DFT results

| Formula | Symmetry | Case | Theory | Remark | Result |
|---|---|---|---|---|---|
| Al4BP4Sb | R3m | 3 GPa | r²SCAN | - | lattice parameter along the a axis 3.794 Å; lattice parameter c 47.41 Å; density 3.072 g/cc; nearest-neighbor distance averaged over all atoms 2.309 Å; ⟨d⟩ from the Al site to its 4 NNs 2.367 Å |
| HfZr2S3Te3 | Cm | - | r2SCAN+D3(BJ) | - | atomic volume 27.0 Å³/atom |
| PtNi2Ge4 | R-3m | - | BEEF-vdW | - | DOS near E_F (about ±0.2 eV) 0.383 states/eV per atom |
| Fr2TlInBr6 | Fm-3m | - | HLE16 | - | orientationally averaged effective hole mass (harmonic average) 0.876 m₀ |
| Sn4S3Se3Te2 | P3m1 | - | r2SCAN+rVV10 | - | bulk modulus B 32 GPa |
| WNi4 | I4/mmm | - | MACE-MPA-0 (machine-learned potential) | - | bulk modulus B 210 GPa |
| LaMo2Si2C | P4/mmm | - | OFR2 | - | formation energy from the elements -0.54 eV per atom |
| HfPtCuIn | F-43m | - | PET-OMat-S (machine-learned potential) | - | lowest Γ-point phonon frequency excluding acoustic modes (imaginary reported as negative) 86.16 cm⁻¹ |
| In7As5Sb2 | I-4m2 | - | CAM-B3LYP | doubtful: the k-mesh, or the interpolation on it, may be too coarse | calculated energy gap 3.35 eV |
| La2Ag4ZnIn3 | Amm2 | - | r2SCAN+SOC | - | atomic volume 23.7 Å³/atom |
| wurtzite-kesterite Ag2ZnSnS4 | - | - | LDA | - | calculated energy gap 0.47 eV |
| MgHg4Se4Te | I-4m2 | (001) plane strained biaxially by +2.4% | r²SCAN | - | lattice strain perpendicular to the (001) planes -3.775 % |
| Cd7S2Te5 | R3m | - | Stillinger-Weber (force field) | - | VRH shear modulus G 23.56 GPa; Young's modulus E in the Hill approximation 60.57 GPa; elastic stiffness constant C11 80.35 GPa; elastic stiffness constant C12 31.63 GPa; elastic stiffness constant C13 28.75 GPa; elastic stiffness constant C33 84.99 GPa |
| Hf2WRu | P4/mmm | - | PBEsol | - | DOS near E_F (about ±0.2 eV) 0.759 states/eV per atom; ⟨v_F⟩ 5.506 10⁵ m/s; VRH shear modulus G 87.91 GPa; Young's modulus E in the Hill approximation 230.1 GPa; elastic stiffness constant C11 308.9 GPa; elastic stiffness constant C12 161.0 GPa |
| Ag3Cd | Pm-3m | - | PET-OMat-S (machine-learned potential) | without LO-TO splitting | highest-frequency Γ mode without LO–TO splitting 144 cm⁻¹ |
| YCuNiP2 | I-4m2 | - | rMS-RPBEl | - | atomic volume 14.6 Å³/atom |